DFT results

CdGe₂I₆ [P3̄m1, no. 164] by r²SCAN+rVV10 → calculated bandgap 2.2 eV
NiCu₂Ru [P4/mmm, no. 123] by PET-OMat-S (machine-learned potential) → incompressibility 166 GPa
ordered W₀.₂₅Mo₀.₇₅S₂ [P6̄m2, no. 187] by GFN1-xTB (tight binding) (remark: doubtful: it relaxed to a cell whose proportions differ from the given one's by over 8%) → incompressibility 56 GPa
BC₂N [Pmm2, no. 25], (100) in-plane biaxial strain of -2.25%, no out-of-plane cell relaxation by PBE → wavenumber of the lowest-lying optical phonon at the Brillouin zone centre (negative if imaginary) 707.9 cm-1, average high-frequency dielectric constant 5.640
GaBP₂ [P3m1, no. 156], (0001) in-plane biaxial strain of +2% by PBEsol → lattice constant a 3.558 angstrom, c 5.881 angstrom, ρ 3.669 g/cc, average nearest-neighbour interatomic distance 2.091 angstrom, smallest first-neighbour distance of phosphorus 1.977 angstrom, largest P–ligand distance in the first coordination shell 2.340 angstrom
TaNb₂TiCo₈ [P3m1, no. 156], under uniaxial strain of +1.5% in the [0001] direction by r²SCAN (remark: doubtful) → mean density of states in a window of roughly ±0.4 eV centred on EF 1.277 states/eV per atom, spin polarisation near the Fermi level -18.82 %, highest spin magnetic moment among all atomic sites 1.619 μ_B
AlN [F-43m], at 3 GPa by WC → CBM effective mass 0.37 m_e
KLiTaNbO₆ [R3, no. 146] by r²SCAN → formation energy from the elements -2.8 eV atom⁻¹
CoNi₂Al₃ [P4/mmm, no. 123], (001) in-plane biaxial strain of +2% by EAM (force field) → energy difference ΔE with respect to the unstrained lattice 5.780 meV atom⁻¹, average in-plane stress (tensile positive) 4.056 GPa
AgCu₂Ga [P4/mmm, no. 123], (001) in-plane biaxial strain of +3%, no out-of-plane cell relaxation by r²SCAN+D4 → mean density of states in a window of roughly ±0.2 eV centred on EF 0.274 states/eV per atom, avg. Fermi velocity vF 10.70 10⁵ m/s
B1 lanthanum monoselenide by PBE → incompressibility 69 GPa [experimental value: bulk modulus 74 GPa]
NbNi₄Sn [F4̄3m, no. 216] by PET-OMat-S (machine-learned potential) (remark: without LO-TO splitting) → highest phonon wavenumber at q = 0 (without LO–TO splitting) 370 cm-1